Computed values

With optB88-vdW//rev-vdW-DF2, we obtain for Ti(HBr)(NH)Br2 adsorbed on N/Ti-terminated TiN(100) (remark: the same calculation in rev-vdW-DF2 missed its lab check; some starts fell apart, so it may be short-lived) a formation energy w.r.t. Ti(s) + HBr(g) + NH₃(g) + H₂(g) of -6.05 eV. With RPBE on rescaled PBEsol geometries, we obtain for a free-standing 0.86 nm diameter [10-10] nanowire of Co in P63/mmc (24 atoms per repeat) (remark: not checked against measurements) an E − E_bulk per atom at 0 K of 0.732 eV per atom and an effective surface energy γ_eff at 0 K (excess energy per nominal area) of 2.33 J/m². Calculations on the formation of the SbBr₂⁺/F⁻ ion pair in electron collisions with free SbFBr₂ molecules with B2GP-PLYP-D3(BJ)//ωB97X-D3(BJ) (remark: not checked against measurements) yield a thermodynamic threshold energy at 0 K of 9.19 eV. With RPBE//r2SCAN+rVV10, we obtain for the removal of one surface atom as SiH4(g) on 4H-SiC(0001), with one H on each top Si atom, after adsorbing 2.0 H per nm² (cell area 0.98 nm²) (remark: not checked against measurements; a rebuilt layer, which a real surface needn't reach; an upper bound; on the hexagonally stacked one of this polytype's two terraces) an energy required for removal at the least strongly held site found, any ligands being taken from the surface of 4.76 eV. Calculations on the surface reaction CH₂C(O)O_ads → CH₂_ads + CO₂_ads over Ru(0001) with optB88-vdW//rev-vdW-DF2 (remark: the same calculation in rev-vdW-DF2 missed its lab check) yield an activation energy from the adsorbed reactant of 1.19 eV. Calculations on C substituting for O (CO) in rutile GeO₂ with r2SCAN with HSE06 band edges (remark: such peaks were too low in GaN) yield a PL peak position for radiative hole capture by the -1 charge state of 1.36 eV. Calculations on Sn on Ga's site in zinc-blende GaP in F-43m (charge +1, no free-carrier scattering, 1e20 defects/cm³) with HSE06 (partly with r2SCAN force constants) + T-matrix and Boltzmann transport (remark: the same calculation in r2SCAN missed its lab check on dopants that give free carriers; the defect's scattering is probably a little low) yield an average inverse phonon lifetime due to defects at 0.5 THz of 0.0049 ns⁻¹, an average inverse phonon lifetime due to defects at 1 THz of 0.097 ns⁻¹, an average inverse phonon lifetime due to defects at 1.5 THz of 0.74 ns⁻¹, an average inverse phonon lifetime due to defects at 2 THz of 5.2 ns⁻¹ and an average inverse phonon lifetime due to defects at 3 THz of 40 ns⁻¹. Calculations on a Si dangling bond (backed by two N and one O) near the interface of Si4O5N2 on Si(001) (4.1 Å into the amorphous Si4O5N2 from interface 1) with HSE06 hybrid DFT (remark: one site in one model; one charge is only metastable; this method missed its lab check) yield a mass-weighted displacement ΔQ between charge states +1 and 0 of 3.2 amu^½ Å.